DFT results

ZrMnAu2Se4 (space group Fmm2, orthorhombic) was studied in optPBE-vdW, where its directionally averaged hole effective mass (harmonic mean) equals 0.759 m_0 and its largest on-site spin moment equals 4.132 μ_B.
Within PBEsol, MoWZn2N4 (space group P-6m2, hexagonal) (remark: doubtful: the gap is so narrow that the bands may be inverted) is found to have a directionally averaged hole effective mass (harmonic mean) of 0.734 m_0.
K4CsClI4 (space group Immm, orthorhombic) was studied in r2SCAN, where its directionally averaged hole effective mass (harmonic mean) equals 1.207 m_0, its highest Γ-point phonon frequency of the simulation cell equals 125.2 cm⁻¹ and its excess enthalpy over a mechanical mixture of Immm Cs5ClI4 and Immm K5ClI4 equals 9.995 meV per atom.
Within PBEsol, CdCa3O4 (space group Pm-3m, cubic) (remark: doubtful) is found to have a directionally averaged hole effective mass (harmonic mean) of 0.825 m_0.
Within AK13, In7P5As2 (space group R3m, rhombohedral) is found to have a directionally averaged hole effective mass (harmonic mean) of 0.277 m_0.
Within HSE06, CsLi2Bi (space group Pmmn) (remark: doubtful) is found to have a directionally averaged hole effective mass (harmonic mean) of 0.264 m_0.
Ca3S2Te (space group P-3m1, trigonal) was studied in r2SCAN, where its directionally averaged hole effective mass (harmonic mean) equals 0.483 m_0.
Within AM05, half-Heusler PdZrGe is found to have a directionally averaged hole effective mass (harmonic mean) of 0.522 m_0, a Voigt–Reuss–Hill shear modulus of 59.58 GPa, a Young's modulus (Voigt–Reuss–Hill average) of 157.1 GPa, an elastic stiffness coefficient c11 of 199.8 GPa and an elastic stiffness coefficient c12 of 115.9 GPa.
Within rSCAN, GaAlBP3 (space group P3m1) is found to have a directionally averaged hole effective mass (harmonic mean) of 0.276 m_0.
Within TASK, MgCaSe2 (space group R3m, rhombohedral) is found to have a directionally averaged hole effective mass (harmonic mean) of 0.541 m_0.
SnCdLi2Te3Se (space group Cm, monoclinic) was studied in HISS, where its directionally averaged hole effective mass (harmonic mean) equals 0.420 m_0, its highest Γ-point phonon frequency of the simulation cell equals 349.2 cm⁻¹ and its excess enthalpy over a mechanical mixture of I-42m Li2CdSnTe4 and I-42m Li2CdSnSe4 equals 5.109 meV per atom.
Sr2AlO3H (space group I4mm) was studied in r2SCAN+rVV10, where its directionally averaged hole effective mass (harmonic mean) equals 1.237 m_0.